{"compound": "rhombohedral MgNiFe4O8", "space_group": "R3m", "system": "biaxially strained by -1.6% in the (0001) plane", "method": "BLYP", "remark": "not the ground state", "electronic density of states near the Fermi level (within about 0.4 eV) [states/eV per atom]": 0.928, "spin polarization near the Fermi level [%]": -3.15, "maximum local spin moment [μ_B]": 3.752}
{"compound": "Sr5Bi3", "space_group": "P63/mcm", "system": "+0.75% uniaxial strain along [11-20]", "method": "PBEsol", "electronic density of states near the Fermi level (within about 0.4 eV) [states/eV per atom]": 0.329, "strain energy [meV per atom]": 0.409, "tension-positive uniaxial stress [GPa]": 0.482}